Simulation summary

* ordered BaS₀.₈Te₀.₂ [I4/m]: GGA-PBEsol formation energy from the elements -2.04 eV atom⁻¹
* K₂CdSnS₄ [C2]: r²SCAN formation energy from the elements -1.04 eV atom⁻¹
* Mo2Br7Cl [Cm]: HSE (remark: doubtful: it includes the strain energy of another functional's geometry) formation energy from the elements -0.65 eV atom⁻¹
* Sb₄AsTe₇ [P3̄m1]: r²SCAN (remark: doubtful: it includes the strain energy of another functional's geometry) formation energy from the elements -0.05 eV atom⁻¹